DFT results

According to GGA-PBEsol, rutile SnO<sub>2</sub> (space group P4<sub>2</sub>/mnm, tetragonal) (-3.6% biaxial strain in (100), no Poisson relaxation) (remark: without LO-TO splitting) has a highest phonon wavenumber at q = 0 (without LO–TO splitting) of 802 cm-1. When unstrained SnO2 (rutile, P42/mnm) is measured, the highest zone-centre phonon is 776 cm⁻¹ (single crystal, B2g, Raman).

At the GGA-PBEsol level, Hg<sub>2</sub>Zn<sub>2</sub>SeS<sub>3</sub> (space group P1, triclinic) shows a volume per atom of 22 A^3/atom.

At the SevenNet-0+D3(BJ) (machine-learned potential) level, Ti<sub>2</sub>ScLuO<sub>7</sub> (space group C2, monoclinic) shows a volume per atom of 14 A^3/atom.

According to r²SCAN, Cs2OsO2F4 (space group C2/m) (+1.2% uniaxial strain along [001]) has a lowest q = 0 optical phonon frequency ν<sub>opt</sub> (minus sign if imaginary) of 55.79 cm-1, a one-third of the trace of the high-frequency dielectric tensor of 2.600 and a polarization-averaged long-wavelength refractive index of 1.612.

At the DD-RSH-CAM+SOC level, Ag2O3 (space group Fdd2) (+3% uniaxial strain along [001], other dimensions held) shows a calculated E<sub>g</sub>^dir of 2.502 eV.

According to r²SCAN, NiB (space group Cmcm) has a maximum distance from B to its first-shell neighbors of 1.783 Å.

According to r²SCAN, Sn<sub>2</sub>TiHfC<sub>4</sub> (space group P3m1, trigonal) ((11-20) plane strained biaxially by -2%) has a volume per atom of 15 A^3/atom.

At the HSE level, GaCd<sub>2</sub>LiS<sub>4</sub> (space group I-42m, tetragonal) ((001) plane strained biaxially by -3%) (remark: without LO-TO splitting) shows a highest phonon wavenumber at q = 0 (without LO–TO splitting) of 362 cm-1.

According to rev-vdW-DF2, ZnSbAs (space group P3m1, trigonal) (lattice fixed to that of HgSbAs) (remark: without LO-TO splitting) has a highest phonon wavenumber at q = 0 (without LO–TO splitting) of 164 cm-1.

According to mBEEF, AgCu (space group Pmmn, orthorhombic) has a formation energy per atom of 0.1 eV per atom.

At the GGA-PBEsol level, SnPt<sub>4</sub>Ti<sub>4</sub>Si<sub>3</sub> (space group P-43m, cubic) shows a longitudinal wave velocity of the polycrystalline aggregate of 5.327 km s⁻¹, an aggregate shear-wave velocity V<sub>S</sub> of 2.745 km s⁻¹ and a θ<sub>D</sub> from elastic constants of 353.9 K.

According to HLE17, CsRbCaBr4 (space group I4mm) has a calculated energy gap of 5.2 eV.

According to GLLB-SC, YTlSSe (space group P-6m2) (remark: doubtful) has an electron band mass of 0.53 mₑ.

According to r²SCAN, Al<sub>2</sub>LaSi<sub>2</sub> (space group P-3m1, trigonal) has a formation energy per atom of -0.5 eV per atom.

At the MGGAC level, ordered AlP<sub>0.4</sub>As<sub>0.6</sub> (space group I-4m2, tetragonal) ((110) plane strained biaxially by +1%) shows a calculated energy gap of 2.2 eV.

At the r²SCAN level, Ga<sub>9</sub>NAs<sub>8</sub> (space group P31m, trigonal) ((10-10) plane strained biaxially by +2.4%) (remark: doubtful: differences from other cells or methods may come from unequal k-meshes, smearings or other settings; without LO-TO splitting) shows a highest phonon wavenumber at q = 0 (without LO–TO splitting) of 454 cm-1.

According to r²SCAN+rVV10, ordered SnS<sub>0.5</sub>Se<sub>0.5</sub> (space group Pmn2<sub>1</sub>, orthorhombic) has a formation energy per atom of -0.5 eV per atom.

According to r²SCAN+D3(BJ), TiWSe<sub>3</sub>Te (space group P3m1, trigonal) (-4.5% biaxial strain in (0001), no Poisson relaxation) has an average DOS within approximately ±0.4 eV of the Fermi level of 0.376 states/eV per atom, an energy relative to the unstrained structure of 49.24 meV/atom and a mean in-plane stress σ<sub>∥</sub> (positive = tensile) of -8.214 GPa.

At the SevenNet-0+D3(BJ) (machine-learned potential) level, NbTaAu<sub>2</sub>Ag<sub>4</sub>S<sub>8</sub> (space group P-4m2, tetragonal) shows a volume per atom of 26 A^3/atom.

At the r²SCAN level, Ba2CuPtGe6 (space group Amm2) shows an average DOS within approximately ±0.2 eV of the Fermi level of 0.316 states/eV per atom.

According to revTPSS, Zn<sub>2</sub>ZrSc (space group Fm-3m, cubic) has an average DOS within approximately ±0.2 eV of the Fermi level of 0.877 states/eV per atom and an average Fermi velocity of 2.668 10⁵ m/s.

According to N12, TaNiO<sub>4</sub> (space group F222, orthorhombic) (lattice fixed to that of FeTaO<sub>4</sub>) has an average DOS within approximately ±0.4 eV of the Fermi level of 0.365 states/eV per atom and a maximum site-projected spin moment of 0.685 μB.

According to r²SCAN, AlIn<sub>4</sub>P<sub>3</sub>Sb<sub>2</sub> (space group Imm2, orthorhombic) has a ρ of 4.862 g/cm3, a nearest-neighbor distance averaged over all atoms of 2.603 Å, an a-axis lattice constant of 4.288 Å, a lattice constant b of 4.317 Å, a cell parameter along the c axis of 30.35 Å and a mean distance d<sub>avg</sub> of the 4 nearest atoms from the P site of 2.566 Å.

According to r²SCAN, Sn<sub>2</sub>Al<sub>2</sub>Se<sub>3</sub>S (space group Fmm2, orthorhombic) (-1.5% axial strain in the [010] direction) has a volume per atom of 26 A^3/atom.

According to r²SCAN, Pt<sub>3</sub>CaSr<sub>2</sub>Si<sub>6</sub> (space group C2/m, monoclinic) has a ρ of 6.638 g/cm3, a nearest-neighbor distance averaged over all atoms of 2.631 Å, an a-axis lattice constant of 7.061 Å, a lattice constant b of 12.32 Å, a cell parameter along the c axis of 6.063 Å and a lattice angle β of the conventional cell of 113.2 degrees.

At the PET-OMAD-S (machine-learned potential) level, CdAgSr<sub>2</sub> (space group Amm2, orthorhombic) shows a lowest q = 0 optical phonon frequency ν<sub>opt</sub> (minus sign if imaginary) of 72.54 cm-1.

At the HSE level, NiMo (space group Pmma, orthorhombic) (sheared by +6.75% between the [001] and [100] axes) shows an average DOS within approximately ±0.2 eV of the Fermi level of 0.635 states/eV per atom, an average Fermi velocity of 4.118 10⁵ m/s, an energy relative to the unstrained structure of 23.37 meV/atom and a σ<sub>shear</sub> of 8.425 GPa.

According to EAM (force field), Ni<sub>2</sub>PdCu (space group P2/m, monoclinic) has a highest Gamma-point phonon wavenumber of the calculated cell of 287.4 cm-1 and a PdNi–CuNi mixing energy (R-3m endmembers as reference) of 4.850 meV/atom.

According to HSE, SnZrCa<sub>2</sub>N<sub>4</sub> (space group P2/m, monoclinic) (pressure: 2 GPa) has a calculated E<sub>g</sub>^dir of 2.247 eV.

At the r²SCAN level, MgCd3Te4 (space group P-4m2) shows a volume per atom of 35 A^3/atom.

According to mBEEF, Cu<sub>2</sub>BaS<sub>2</sub> (space group I4<sub>1</sub>/amd, tetragonal) has a calculated energy gap of 2.2 eV. In the lab, Cu2BaS2 (phase not stated) shows a band gap of 2.3 eV.

At the HISS level, ordered ScSe<sub>0.5</sub>Te<sub>0.5</sub> (space group R-3m, rhombohedral) shows an average DOS within approximately ±0.2 eV of the Fermi level of 0.406 states/eV per atom and an average Fermi velocity of 4.060 10⁵ m/s.